First-principles data

Q: What does PET-MAD-S 1.6 (machine-learned potential) give for hexagonal Mo₂CSi (P6̄m2, hexagonal)?
A: The bulk modulus B_0 is 253 GPa.

Task: estimate the PET-OMAD-S (machine-learned potential) result for monoclinic Zn₆Ir₃Mg₂ (C2/m, monoclinic).
Answer: bulk modulus B_0 141 GPa